DFT results

Formula & Symmetry & System & Theory & Remark & Result & observed \\
\hline
TiF & R-3m, #166 & - & r2SCAN+D3(BJ)-ATM & - & D(E) averaged from about 0.2 eV below to about 0.2 eV above E$_F$ 0.328 states/eV per atom; mean Fermi speed 1.568 10⁵ m/s & - \\
NbMn$_4$Cd & F-43m, #216 & - & WC & - & D(E) averaged from about 0.2 eV below to about 0.2 eV above E$_F$ 1.178 states/eV per atom; spin polarisation near the Fermi level 2.26 %; highest spin moment of any atom 2.244 μB & - \\
Cu$_3$AsSe$_4$ & P-43m, #215 & - & DFT (LDA) & - & D(E) averaged from about 0.2 eV below to about 0.2 eV above E$_F$ 0.408 states/eV per atom; G$_{VRH}$ 22.02 GPa; Young's modulus E in the Hill approximation 60.35 GPa; C$_{11}$ 97.48 GPa; C$_{12}$ 67.58 GPa; C$_{44}$ 28.55 GPa & Cu3AsSe4 (I-42m): shear modulus = 25.2 GPa (298 K, ultrasound), Young's modulus = 70 GPa (298 K) \\
MgAgAl$_4$ & C2/m, #12 & +0.8% biaxial strain in the (001) plane & hybrid DFT (HSE06) & - & D(E) averaged from about 0.2 eV below to about 0.2 eV above E$_F$ 0.283 states/eV per atom; strain energy E$_s$ 0.802 meV atom⁻¹; ⟨σ$_∥$⟩ (tension positive) 0.783 GPa & - \\
ScInSnAl & Pmmm & - & DFT (LDA) & - & D(E) averaged from about 0.2 eV below to about 0.2 eV above E$_F$ 0.454 states/eV per atom & - \\
InGaAsSb & P4mm, #99 & +1.5% biaxial strain in the (001) plane, other dimensions held & DFT (r2SCAN) & - & D(E) averaged from about 0.2 eV below to about 0.2 eV above E$_F$ 0.348 states/eV per atom; mean Fermi speed 8.301 10⁵ m/s; polarization-averaged intraband plasma energy 5.252 eV; ħω_p,ab 6.280 eV; c-axis Drude plasma frequency 1.967 eV; direction-averaged resistivity scaling figure of merit (ρ$_{0λ}$) 17.04 10⁻¹⁶ Ω m² & - \\
HfAuLi2 & F-43m & on the lattice of HfAuZn2 & SCAN & - & D(E) averaged from about 0.2 eV below to about 0.2 eV above E$_F$ 1.199 states/eV per atom; mean Fermi speed 1.457 10⁵ m/s & - \\
In$_3$BP$_3$Sb & P3m1, #156 & - & TPSS & - & D(E) averaged from about 0.2 eV below to about 0.2 eV above E$_F$ 0.198 states/eV per atom & - \\
BaLa$_2$Se$_3$ & P-3m1, #164 & +2.4% shear strain between [11-20] and [0001] & revTPSS & - & D(E) averaged from about 0.2 eV below to about 0.2 eV above E$_F$ 0.459 states/eV per atom & - \\
ZrAu$_2$Ga & Fm-3m, #225 & on the lattice of ZrCu2Ga & WC & - & D(E) averaged from about 0.2 eV below to about 0.2 eV above E$_F$ 0.299 states/eV per atom & - \\
Ru$_5$Ir & P-62m, #189 & - & DFT-PBEsol & doubtful & D(E) averaged from about 0.2 eV below to about 0.2 eV above E$_F$ 0.750 states/eV per atom & - \\
NbRhCo4 & F-43m & - & DFT-PBEsol & - & D(E) averaged from about 0.2 eV below to about 0.2 eV above E$_F$ 1.576 states/eV per atom; spin polarisation near the Fermi level -62.96 %; highest spin moment of any atom 1.400 μB & - \\